Computed values

[r2SCAN+rVV10] vertical stack of monolayer SnSe2 (top) and polar monolayer CuInP2Se6 (bottom), √3×√3 on 1×1 cells, rotated by 30°, the polar layer strained to fit (remark: not checked against measurements): biaxial strain of the CuInP2Se6 layer = 3.01 %, magnitude of the electrostatic potential step across a lone CuInP2Se6 layer on this lattice = 0.375 V, biaxial strain of the SnSe2 layer = 0.00 %
[r2SCAN+rVV10] vertical stack of monolayer BN (top) and polar monolayer CuInP2Se6 (bottom), √7×√7 on 1×1 cells, rotated by 19°, the polar layer strained to fit (remark: not checked against measurements): biaxial strain of the CuInP2Se6 layer = 3.01 %, magnitude of the electrostatic potential step across a lone CuInP2Se6 layer on this lattice = 0.375 V, biaxial strain of the BN layer = 0.00 %